{"compound": "Ag₃TcBr₂F₆", "space_group": "No. 12", "method": "r2SCAN meta-GGA", "n(Ag 4d) per atom summed over filled states": 9.8, "occupied Ag 4d band centre relative to EF [eV]": -2.18, "n(Tc 4d) per atom summed over filled states": 4.4, "occupied Tc 4d band centre relative to EF [eV]": -4.04, "n(Br 4p) per atom summed over filled states": 5.4, "occupied Br 4p band centre relative to EF [eV]": -2.54}
{"compound": "Au₄Zn₂AlSn", "space_group": "No. 166", "method": "r2SCAN meta-GGA", "n(Au 5d) per atom summed over filled states": 9.7, "occupied Au 5d band centre relative to EF [eV]": -5.23, "n(Zn 3d) per atom summed over filled states": 10, "occupied Zn 3d band centre relative to EF [eV]": -7.89, "n(Al 3p) per atom summed over filled states": 2.7, "occupied Al 3p band centre relative to EF [eV]": -4.84}
{"compound": "C₉H₆Br₃N", "space_group": "No. 2", "method": "r2SCAN+rVV10", "n(C 2p) per atom summed over filled states": 2.7, "mean energy of the filled carbon 2p states measured from the valence band edge [eV]": -5.52, "n(H 1s) per atom summed over filled states": 0.7, "mean energy of the filled hydrogen 1s states measured from the valence band edge [eV]": -6.38, "n(N 2p) per atom summed over filled states": 3.0, "mean energy of the filled nitrogen 2p states measured from the valence band edge [eV]": -5.91}
{"compound": "Fr₂LiMnH₆", "space_group": "No. 164", "method": "r2SCAN meta-GGA", "n(Mn 3d) per atom summed over filled states": 5.8, "mean energy of the filled manganese 3d states measured from the valence band edge [eV]": -2.44, "n(H 1s) per atom summed over filled states": 1.4, "mean energy of the filled hydrogen 1s states measured from the valence band edge [eV]": -3.67}
{"compound": "La₂Au₃Ga₅", "space_group": "No. 72", "method": "r2SCAN meta-GGA", "n(Ga 4s) per atom summed over filled states": 1.2, "occupied Ga 4s band centre relative to EF [eV]": -6.58, "n(Ga 4p) per atom summed over filled states": 2.2, "occupied Ga 4p band centre relative to EF [eV]": -3.16}
{"compound": "technetium dibromide", "space_group": "No. 12", "method": "r2SCAN+rVV10", "n(Tc 4d) per atom summed over filled states": 5.9, "mean energy of the filled technetium 4d states measured from the valence band edge [eV]": -3.15, "n(Br 4p) per atom summed over filled states": 5.3, "mean energy of the filled bromine 4p states measured from the valence band edge [eV]": -4.31}
{"compound": "NdPtSn", "space_group": "Pnma", "method": "r2SCAN meta-GGA", "n(Sn 5p) per atom summed over filled states": 2.9, "occupied Sn 5p band centre relative to EF [eV]": -2.83}
{"compound": "Zr₃Fe₂Ga₄", "space_group": "No. 12", "method": "r2SCAN meta-GGA", "n(Ga 4p) per atom summed over filled states": 2.4, "occupied Ga 4p band centre relative to EF [eV]": -2.76}
{"compound": "WRhP₂", "space_group": "No. 194", "method": "r2SCAN meta-GGA", "n(W 5d) per atom summed over filled states": 5.2, "occupied W 5d band centre relative to EF [eV]": -3.64, "n(Rh 4d) per atom summed over filled states": 8.2, "occupied Rh 4d band centre relative to EF [eV]": -3.44, "n(P 3p) per atom summed over filled states": 3.5, "occupied P 3p band centre relative to EF [eV]": -5.10}
{"compound": "Rb₂LiAlBi₂", "space_group": "No. 72", "method": "r2SCAN+rVV10", "n(Rb 4p) per atom summed over filled states": 6.0, "mean energy of the filled rubidium 4p states measured from the valence band edge [eV]": -12.17, "n(Al 3p) per atom summed over filled states": 1.9, "n(Bi 6s) per atom summed over filled states": 1.7, "mean energy of the filled bismuth 6s states measured from the valence band edge [eV]": -10.23, "n(Bi 6p) per atom summed over filled states": 4.2}
{"compound": "BaLaCr₂O₈", "space_group": "No. 5", "method": "r2SCAN+U", "n(Cr 3d) per atom summed over filled states": 3.9, "occupied Cr 3d band centre relative to EF [eV]": -5.77, "n(O 2p) per atom summed over filled states": 4.7, "occupied O 2p band centre relative to EF [eV]": -4.41}
{"compound": "Ta₃WB₄", "space_group": "No. 38", "method": "r2SCAN meta-GGA", "n(Ta 5d) per atom summed over filled states": 4.0, "occupied Ta 5d band centre relative to EF [eV]": -3.80, "n(W 5d) per atom summed over filled states": 4.9, "occupied W 5d band centre relative to EF [eV]": -3.91, "n(B 2p) per atom summed over filled states": 2.5, "occupied B 2p band centre relative to EF [eV]": -5.34}
{"compound": "DyRhIn", "space_group": "No. 189", "method": "r2SCAN meta-GGA", "n(Dy 5d) per atom summed over filled states": 2.0, "occupied Dy 5d band centre relative to EF [eV]": -2.38, "n(Rh 4d) per atom summed over filled states": 8.5, "occupied Rh 4d band centre relative to EF [eV]": -2.25, "n(In 5s) per atom summed over filled states": 1.1, "occupied In 5s band centre relative to EF [eV]": -6.01}
{"compound": "Hg₂PuO₅", "space_group": "No. 15", "method": "r2SCAN meta-GGA", "n(O 2p) per atom summed over filled states": 4.6, "mean energy of the filled oxygen 2p states measured from the valence band edge [eV]": -2.84}
{"compound": "Mg₂Fe₃Sn", "space_group": "No. 166", "method": "r2SCAN meta-GGA", "n(Fe 3d) per atom summed over filled states": 6.8, "occupied Fe 3d band centre relative to EF [eV]": -2.51, "n(Sn 5s) per atom summed over filled states": 1.5, "occupied Sn 5s band centre relative to EF [eV]": -8.52, "n(Sn 5p) per atom summed over filled states": 3.7, "occupied Sn 5p band centre relative to EF [eV]": -3.79}
{"compound": "TiNi₉In₂", "space_group": "No. 123", "method": "r2SCAN meta-GGA", "n(In 5p) per atom summed over filled states": 2.5, "occupied In 5p band centre relative to EF [eV]": -4.08}
{"compound": "Fe₅Ir", "space_group": "No. 123", "method": "r2SCAN meta-GGA", "n(Fe 3d) per atom summed over filled states": 6.7, "occupied Fe 3d band centre relative to EF [eV]": -2.60, "n(Ir 5d) per atom summed over filled states": 8.1, "occupied Ir 5d band centre relative to EF [eV]": -3.26}
{"compound": "Ba₂Pd₃AgGa₄", "space_group": "No. 115", "method": "r2SCAN meta-GGA", "n(Ba 5p) per atom summed over filled states": 5.9, "occupied Ba 5p band centre relative to EF [eV]": -13.43, "n(Pd 4d) per atom summed over filled states": 9.4, "occupied Pd 4d band centre relative to EF [eV]": -3.13, "n(Ag 4d) per atom summed over filled states": 9.7, "occupied Ag 4d band centre relative to EF [eV]": -5.33}
{"compound": "RbMgInO3", "space_group": "Cmcm", "method": "r2SCAN meta-GGA", "n(O 2p) per atom summed over filled states": 5.2, "mean energy of the filled oxygen 2p states measured from the valence band edge [eV]": -1.62}
{"compound": "La₆Sn₂Si", "space_group": "No. 38", "method": "r2SCAN meta-GGA", "n(Sn 5p) per atom summed over filled states": 2.9, "occupied Sn 5p band centre relative to EF [eV]": -1.59, "n(Si 3p) per atom summed over filled states": 2.9, "occupied Si 3p band centre relative to EF [eV]": -1.87}
{"compound": "Ta₅Ru₆Pd", "space_group": "No. 71", "method": "r2SCAN meta-GGA", "n(Ta 5d) per atom summed over filled states": 3.7, "occupied Ta 5d band centre relative to EF [eV]": -3.63, "n(Ru 4d) per atom summed over filled states": 7.3, "occupied Ru 4d band centre relative to EF [eV]": -3.29, "n(Pd 4d) per atom summed over filled states": 9.2, "occupied Pd 4d band centre relative to EF [eV]": -3.58}
{"compound": "RbCdSb", "space_group": "P63/mmc", "method": "r2SCAN+rVV10", "n(Rb 4p) per atom summed over filled states": 6.0, "mean energy of the filled rubidium 4p states measured from the valence band edge [eV]": -11.76, "n(Cd 4d) per atom summed over filled states": 10, "mean energy of the filled cadmium 4d states measured from the valence band edge [eV]": -8.94, "n(Sb 5s) per atom summed over filled states": 1.8, "mean energy of the filled antimony 5s states measured from the valence band edge [eV]": -8.73}
{"compound": "CsRb₃Ag₂Sb₂", "space_group": "No. 6", "method": "r2SCAN+rVV10", "n(Cs 5p) per atom summed over filled states": 6.0, "mean energy of the filled cesium 5p states measured from the valence band edge [eV]": -9.41, "n(Rb 4p) per atom summed over filled states": 6.0, "mean energy of the filled rubidium 4p states measured from the valence band edge [eV]": -11.99, "n(Ag 4d) per atom summed over filled states": 9.9, "mean energy of the filled silver 4d states measured from the valence band edge [eV]": -3.85}
{"compound": "YPt₇Sb₂", "space_group": "No. 139", "method": "r2SCAN meta-GGA", "n(Y 4d) per atom summed over filled states": 2.2, "occupied Y 4d band centre relative to EF [eV]": -3.46, "n(Pt 5d) per atom summed over filled states": 9.0, "occupied Pt 5d band centre relative to EF [eV]": -3.31, "n(Sb 5s) per atom summed over filled states": 1.6, "occupied Sb 5s band centre relative to EF [eV]": -10.58}
{"compound": "DyNi₂Si₂", "space_group": "No. 139", "method": "r2SCAN meta-GGA", "n(Dy 5d) per atom summed over filled states": 2.3, "occupied Dy 5d band centre relative to EF [eV]": -2.97, "n(Ni 3d) per atom summed over filled states": 8.9, "occupied Ni 3d band centre relative to EF [eV]": -2.36, "n(Si 3p) per atom summed over filled states": 3.1, "occupied Si 3p band centre relative to EF [eV]": -3.68}
{"compound": "ScAgAl₂", "space_group": "No. 62", "method": "r2SCAN meta-GGA", "n(Sc 3d) per atom summed over filled states": 1.9, "occupied Sc 3d band centre relative to EF [eV]": -1.96, "n(Ag 4d) per atom summed over filled states": 9.7, "occupied Ag 4d band centre relative to EF [eV]": -5.96, "n(Al 3p) per atom summed over filled states": 2.5, "occupied Al 3p band centre relative to EF [eV]": -3.40}
{"compound": "Pd₈SnBi₂", "space_group": "No. 71", "method": "r2SCAN meta-GGA", "n(Pd 4d) per atom summed over filled states": 9.4, "occupied Pd 4d band centre relative to EF [eV]": -2.89, "n(Sn 5s) per atom summed over filled states": 1.3, "occupied Sn 5s band centre relative to EF [eV]": -8.28, "n(Sn 5p) per atom summed over filled states": 2.5, "occupied Sn 5p band centre relative to EF [eV]": -4.23}
{"compound": "HfRuC", "space_group": "No. 189", "method": "r2SCAN meta-GGA", "n(Hf 5d) per atom summed over filled states": 2.9, "occupied Hf 5d band centre relative to EF [eV]": -3.97, "n(Ru 4d) per atom summed over filled states": 7.1, "occupied Ru 4d band centre relative to EF [eV]": -3.54, "n(C 2p) per atom summed over filled states": 3.3, "occupied C 2p band centre relative to EF [eV]": -4.71}
{"compound": "YPtAl₁₁", "space_group": "No. 12", "method": "r2SCAN meta-GGA", "n(Y 4d) per atom summed over filled states": 2.2, "occupied Y 4d band centre relative to EF [eV]": -2.64, "n(Pt 5d) per atom summed over filled states": 9.0, "occupied Pt 5d band centre relative to EF [eV]": -5.00, "n(Al 3p) per atom summed over filled states": 2.1, "occupied Al 3p band centre relative to EF [eV]": -4.51}
{"compound": "La₂Zn₇In", "space_group": "No. 115", "method": "r2SCAN meta-GGA", "n(In 5s) per atom summed over filled states": 1.4, "occupied In 5s band centre relative to EF [eV]": -5.72, "n(In 5p) per atom summed over filled states": 3.1, "occupied In 5p band centre relative to EF [eV]": -2.46}
{"compound": "PdAu₂Bi₂Sb₂", "space_group": "No. 12", "method": "r2SCAN+rVV10", "n(Pd 4d) per atom summed over filled states": 9.3, "occupied Pd 4d band centre relative to EF [eV]": -3.51, "n(Au 5d) per atom summed over filled states": 9.6, "occupied Au 5d band centre relative to EF [eV]": -4.85, "n(Bi 6s) per atom summed over filled states": 1.9, "occupied Bi 6s band centre relative to EF [eV]": -11.04}
{"compound": "PdNb₃S₆", "space_group": "No. 182", "method": "r2SCAN meta-GGA", "n(Pd 4d) per atom summed over filled states": 8.9, "occupied Pd 4d band centre relative to EF [eV]": -3.29, "n(Nb 4d) per atom summed over filled states": 4.1, "n(S 3p) per atom summed over filled states": 4.4, "occupied S 3p band centre relative to EF [eV]": -4.01}